Calculated properties

Task: estimate the transition-state theory on r²SCAN+rVV10 result for one Ar atom in F-doped silicon oxide (SiOF) with 7 at.% F (amorphous Si$_{36}$F$_8$O$_{68}$ model) (closest guest–host pair Ar···O at 2.76 Å, in one cell's bottleneck, bounded by a ring of 8 Si plus 8 O and centred 2.44 Å from the nearest atom of the glass without the guest) (remark: not checked against measurements; the glass is a bond-switching model; uncertain by an order of magnitude or more; a real film may be far more permeable).
Answer: cell-specific log10 permeability (mol/(m s Pa), dilute gas, T = 200 °C) -18.9, cell-specific log10 permeability (mol/(m s Pa), dilute gas, T = 400 °C) -17.4 and cell-specific log10 permeability (mol/(m s Pa), dilute gas, T = 900 °C) -15.9

Task: estimate the scalar-relativistic Hartree-Fock result for a pair of neutral Ge and Ag atoms in vacuum (energy: CM frame, scattering: classical, potential: repulsive part, state: lowest found) (remark: not checked against measurements).
Answer: momentum-transport cross section for collisions at 100 eV 4.44 Å², momentum-transport cross section for collisions at 300 eV 2.89 Å², momentum-transport cross section for collisions at 1000 eV 1.56 Å² and momentum-transport cross section for collisions at 3000 eV 0.827 Å²

Q: What does r²SCAN+rVV10 give for AsEt3 adsorbed on bare Cu(111) (molecular adsorbate, areal density 0.67 nm⁻²)?
A: The net Bader charge of the adsorbate is 0.21 e and the ΔΦ$_{ads}$ is -1.06 eV.

Task: estimate the r²SCAN on HSE06 geometries result for substitutional magnesium on the zinc site complexed with a zinc antisite on the gallium site in InGaZnO$_4$ (No. 10) (Ga and Zn ordered in rows, charge 0, spin 1/2, about C1 symmetry, nucleus: O with 1 Ga at 1.94 Å, 1 Mg at 2.04 Å and 1 Zn at 2.08 Å, with the most spin) (remark: in a test radical the isotropic part was over 25% off the all-electron value).
Answer: Fermi contact hyperfine coupling a$_{iso}$ of ¹⁷O -66.3 MHz and ¹⁷O anisotropic HFCC A$_{aniso}$ (A∥ = A$_{iso}$ + 2A_aniso) -87.9 MHz

Task: estimate the DD-PBE0 result for F interstitial in 2:1:3 (In:Ga:Zn) amorphous In-Ga-Zn oxide (at a site where it rests at charge -1 as a fluoride ion, with F bonded to Zn at 1.99 Å, Zn at 2.00 Å, Zn at 2.34 Å, Zn at 2.36 Å, Fermi level at the conduction band minimum, against ½F2) (remark: a learned potential made the glass; not checked against measurements; one site in one model; includes a lasting rearrangement of the glass).
Answer: charged-state formation energy (q = -1) -3.10 eV

Q: What does HSE06 on r²SCAN geometries give for an O atom (neighbours Ga at 1.97 Å (which has 5 O), In at 2.13 Å (6 O), In at 2.19 Å (6 O); 2.42 Å from the defect) at interstitial H (charge -1; as H on metal; nearest metals Ga at 1.6 Å, Ga at 2.0 Å, Ga at 2.8 Å, In at 3.2 Å and In at 3.2 Å) in amorphous In-Ga-O with In:Ga = 1:1 (remark: such values missed their lab check; a learned potential made the glass; usually not the lowest form at this charge)?
A: The ¹⁷O NMR quadrupolar coupling parameter C_Q is 3.76 MHz and the electric field gradient asymmetry parameter is 0.27.

Q: What does r²SCAN+rVV10 give for one Ar atom in glassy AlN (at the minimum-energy site of one simulation cell, centre 1.99 Å from the closest atom of the guest-free glass, closest contact Ar···N = 2.60 Å) (remark: not checked against measurements; a learned potential made the glass; bonds of the glass change)?
A: The energy of solution from the gas phase (negative if energetically favourable) is 2.20 eV and the vibrational zero-point contribution to the solution energy E$_{sol}$ is 0.04 eV.

Q: What does DFT-HSE06 give for an adatom of S on free-standing monolayer h-BN (remark: the conduction band edge is a weakly bound state; such values missed their lab check)?
A: The charge-state transition level (+/0) under the CBM is 5.86 eV and the charge-state transition level (0/−) under the CBM is 2.00 eV.

Q: What does scalar-relativistic r²SCAN give for a pair of neutral S and Se atoms in vacuum (for the lowest state found, signed by the polarity of the selenium end)?
A: The μ at 0.5 Å separation is -1.62 D, the μ at 0.6 Å separation is 0.07 D, the μ at 0.7 Å separation is 0.36 D, the μ at 0.8 Å separation is 0.54 D, the μ at 0.9 Å separation is 0.47 D and the μ at 1 Å separation is 0.29 D.

Q: What does B2GP-PLYP-D3(BJ)//ωB97X-D3(BJ) give for the gas-phase DEA pathway from Sn(NCO)$_4$ to the fragment anion NCO⁻ and its neutral counterpart Sn(NCO)$_3$ (remark: not checked against measurements)?
A: The E$_{th}$ (thermochemical, 0 K) is 0.09 eV.

Q: What does binary-encounter-Bethe (BEB) theory on Hartree-Fock orbitals with an ωB97M-V threshold give for gaseous PtMe3(OH) (name: hydroxotrimethylplatinum) (remark: not checked against measurements; Hartree-Fock's electronic state may differ from DFT's)?
A: The total electron ionization cross section at 70 eV is 16.3 Å², the total electron ionization cross section at 100 eV is 16.1 Å², the total electron ionization cross section at 200 eV is 13.2 Å², the total electron ionization cross section at 500 eV is 7.90 Å² and the total electron ionization cross section at 1000 eV is 4.83 Å².

Task: estimate the r²SCAN+rVV10 result for single tungsten adatom on suspended monolayer MoSe$_2$ (1H polytype) without defects (relaxed adsorbed position, 81 atoms per periodic cell of the sheet).
Answer: highest occupied level relative to vacuum on the atom side -4.73 eV and LUMO energy referenced to vacuum at the atom-bearing face -4.10 eV

Q: What does B3LYP-D4/C-PCM with no outer waters give for [Cr(H$_2$O)$_6$]³⁺(aq) (octahedral quartet, three unpaired electrons)?
A: The shortest Cr–OH2 bond length is 1.988 angstrom and the max. chromium–water bond length r(Cr–O$_w$) is 1.996 angstrom.

Q: What does r²SCAN+rVV10 give for the reaction PH2(tBu) → C4H10P* + H* (by P-H scission, with the H going to the surface's O; PH2(tBu) = (tert-butyl)phosphine) on amorphous HfO2 with 6.7 OH per nm² (1.19 nm² cell) (remark: this method missed its lab check on barriers; one patch of a glass that a learned potential made; other bonds change too)?
A: The activation energy from the adsorbed state is 1.05 eV and the transition-state energy referenced to the reactants at infinite separation is 0.04 eV.

Q: What does DFT-r2SCAN give for P substituting for Ru at the Σ3 (112)[1-10] symmetric tilt grain boundary in CsCl-type RuAl (4.59 solute atoms per nm²) (remark: the solute changed the boundary's structure)?
A: The shortest P–Ru interatomic distance is 2.30 angstrom, the shortest P–Al interatomic distance is 2.65 angstrom and the change in grain boundary normal expansion with respect to the clean boundary is 0.09 angstrom.

Task: estimate the harmonic transition-state theory on r²SCAN+rVV10//rev-vdW-DF2 result for splitting of chemisorbed Al(C$_2$H$_5$)I into adsorbed Al(C$_2$H$_5$) and an iodine adatom on Al-terminated Al$_3$Ti(110) (remark: the same calculation in rev-vdW-DF2 missed its lab check on barriers).
Answer: lg(k$_{fwd}$/s⁻¹) at 200 °C 11.7, lg(k$_{fwd}$/s⁻¹) at 300 °C 11.8, lg(k$_{fwd}$/s⁻¹) at 400 °C 11.9 and log10 of the backward rate constant in site⁻¹ s⁻¹ at 300 °C and unit coverages 12.4

Task: estimate the DD-r²SCAN result for substitutional titanium on the lanthanum site in hexagonal La$_2$O$_3$ (energetically preferred configuration in each charge state) (remark: the supercell may bias an open shell's anisotropy; not checked against measurements).
Answer: minimum principal component of the elastic dipole tensor for q = 0 (positive = expansive) -8.3 eV, median of the three elastic dipole tensor eigenvalues for the defect with charge 0 (positive when the crystal tends to expand) -7.5 eV and largest eigenvalue of the defect force-dipole tensor at charge 0 (positive when the defect expands the lattice) -0.5 eV

Q: What does DFT-r2SCAN give for P42/nmc-phase Hf$_{0.5}$Zr$_{0.5}$O$_2$ whose cation sites are 6.25% Y and whose O sites are 1.56% vacant, the vacancies compensating the dopant (film constrained in plane to the (001) net of the polar phase, biaxially strained by +1%, own lowest-energy orientation, alloy modeled by one Hf$_{15}$Zr$_{15}$Y$_2$O$_{63}$ SQS) (remark: the same calculation in r2SCAN+rVV10 missed its lab check; the tetragonal cell is distorted, and is tetragonal only on average)?
A: The relative energy with respect to the ferroelectric Pca2_1 film is 30.3 meV per formula unit.

Task: estimate the r²SCAN+rVV10//rev-vdW-DF2 result for SiH3OC(CH3)(CHC(CH3)(O)) adsorbed on Ir(211) (remark: the same calculation in rev-vdW-DF2 missed its lab check; a lower, chelated state may have been missed; some starts fell apart, so it may be short-lived).
Answer: chemisorption or physisorption energy (negative if bound) -3.33 eV and energy of formation from CH$_4$(g), H$_2$O(g), SiH$_4$(g) and H$_2$(g) 2.50 eV

Q: What does B2GP-PLYP-D3(BJ)//ωB97X-D3(BJ) give for gaseous ReMe3 (name: trimethylrhenium) (remark: not checked against measurements; spin-contaminated)?
A: The vertical first electron affinity is 0.11 eV.

Task: estimate the DD-PBE0 on HSE06 geometries result for Al on Si's site next to a vacancy of Si in diamond cubic Si (Fd-3m) (charge 0, spin 1/2, about C2h symmetry, nucleus: Si with 3 Si at 2.35 to 2.40 Å and 1 Al at 2.78 Å, 3.69 Å from the atom with the most spin, mean of 4 alike) (remark: sensitive to the k-mesh).
Answer: spin density integrated over the atom's Voronoi cell 0.049 electrons

Q: What does rev-vdW-DF2 give for solid C8H22Cl2Ge3N2 (SMILES [CH3][Ge]([CH3])([CH3])[N]1CC[N]([Ge]([CH3])([CH3])[CH3])[Ge]1([Cl])[Cl]) (molecular crystal, space group Pbcn, 4 formula units per primitive cell, hypothetical packing copied from the Si analogue)?
A: The mean r(Ge–Cl) is 2.193 angstrom, the mean r(Ge–N) is 1.843 angstrom, the mean r(Ge–C) is 1.957 angstrom, the minimum intermolecular Ge–H distance is 3.27 angstrom, the minimum intermolecular N–H distance is 2.73 angstrom and the minimum intermolecular Cl–H distance is 2.90 angstrom.

Q: What does RPBE on rescaled r²SCAN geometries give for a free-standing 0.69 nm thick (111) film of Al (Fm-3m) (3 atomic layers, with 7.3 N atoms/nm² adsorbed in an ordered layer on the top face) (remark: this method missed its lab check on elements' work functions)?
A: The mean work function φ (upper and lower surfaces) is 4.25 eV.

Q: What does DFT-HSE06 give for substitutional carbon on the oxygen site complexed with a hydrogen interstitial in alpha-quartz SiO$_2$ (No. 154) (net spin moment: 1 μB for charge 0, 0 μB for charge -1)?
A: The charge-state transition level (0/−) referenced to the VBM is 5.16 eV and the charge-state transition level (0/−) under the CBM is 2.67 eV.

Task: estimate the DFT-PBEsol result for F substituting for Pt in an off-center position in PtSi (No. 62) (remark: not checked against measurements; the crystal distorts easily, so it may depend on the cell).
Answer: formation energy relative to the most stable F site in the extreme Pt-rich limit, where a native defect has zero formation energy 0.29 eV, formation energy relative to the most stable F site in the extreme Si-rich limit, where a native defect has zero formation energy 0.00 eV and ΔE$_f$ relative to the most stable F site (midpoint chemical potentials) 0.00 eV

Q: What does rev-vdW-DF2 give for the elementary step Ta(NH$_2$)(HI)(ad) → Ta(NH$_2$)(ad) + HI(ad) on ε-TaN(10-11) terminated by N atoms (remark: this method missed its lab check)?
A: The E$_a$ from the adsorbed reactant is 0.36 eV.

Q: What does r²SCAN with HSE06 band edges give for a chromium interstitial in α-AlF$_3$ (growth conditions chosen to minimise the dopant's formation energy, Cr chemical potential 0 eV referenced to the element) (remark: a lower state may be missing; an unsure finite-size correction; the guest may have taken a host atom's site; not checked against measurements)?
A: The energy of formation for net charge +3 with the electron chemical potential at the VBM is -11.94 eV.

Q: What does r²SCAN+rVV10 give for a gain peak (mostly the symmetric N-H stretch of weakly hydrogen-bonded NH2 bonded to Si; the lower in wavenumber of 2 such) in the infrared difference spectrum (after less before, reacting groups only, field normal to the surface, 20 cm-1 line width) of the step N-H* + MoCl5 → N-MoCl4* + HCl on β-Si$_3$N$_4$(0001) with NH$_2$ and NH coverages of 6.0 and 6.0 nm⁻² (A$_{cell}$ = 1.5 nm²) (remark: not checked against measurements; the product may have lower forms)?
A: The ΔI$_{IR}$ gained per cell (equal-height single line) is 54 km/mol.

Q: What does transition-state theory on optB88-vdW//r²SCAN+rVV10 give for the reaction O-H* + WF6 → O-WF5* + HF on amorphous RuO$_2$ film on Ru(0001) bearing 3.8 OH/nm² (model of the native oxide on Ru) (cell footprint 1.57 nm², gas pressure set to 10 Pa) (remark: r2SCAN+rVV10 missed its lab check on sticking probabilities; a lower path may exist; includes a rearrangement of the surface; its electronic state is in doubt; one patch of a glass that a learned potential made; other bonds change too; with estimated vibrations)?
A: The lg(r$_{net}$ / s⁻¹) per site, competing pathways excluded, T = 150 °C is 1.1, the lg(r$_{net}$ / s⁻¹) per site, competing pathways excluded, T = 250 °C is 0.8, the lg(r$_{net}$ / s⁻¹) per site, competing pathways excluded, T = 350 °C is 0.7 and the lg(r$_{net}$ / s⁻¹) per site, competing pathways excluded, T = 450 °C is 0.6.

Task: estimate the rev-vdW-DF2 result for the elementary step CH$_3$C(C)CC(CH)CH$_3$* + * → CH$_3$C(C)CH* + CH$_3$CC* on Ru(10-11) (remark: this method missed its lab check).
Answer: E$_a$ from the adsorbed reactant 0.79 eV

Q: What does DFT-HSE06 give for interstitial N in ZnTe (F-43m) (with the pure elements as reservoirs) (remark: a lower state may be missing; not checked against measurements)?
A: The formation energy for E$_F$ in the middle of the band gap is 3.78 eV, the favoured charge state with the Fermi energy at the middle of the band gap is -1 e, the energy of formation for net charge +1 with the electron chemical potential at the VBM is 3.56 eV, the energy of formation for net charge 0 with the electron chemical potential at the VBM is 3.88 eV, the energy of formation for net charge -1 with the electron chemical potential at the VBM is 4.94 eV and the energy of formation for net charge -3 with the electron chemical potential at the VBM is 9.17 eV.

Task: estimate the DFT-PBEsol result for perovskite-phase CaTiO$_3$ ((110) film, 0% epitaxial strain, P-1 structure, pseudocubic cell with a ≤ b) (remark: the same calculation in r2SCAN+rVV10 missed its lab check; r2SCAN+rVV10 missed a lab check of how strain shifts anatase's soft mode).
Answer: a-axis soft-mode frequency 56 cm-1, b-axis soft-mode frequency 29 cm-1, frequency of the c-polarised soft phonon 29 cm-1, ratio of the soft-mode dielectric strength to the ionic permittivity along a 0.67, relative weight of the soft mode in the phonon part of the permittivity (E ∥ b) 0.91 and soft-mode share of the c-axis lattice permittivity 0.66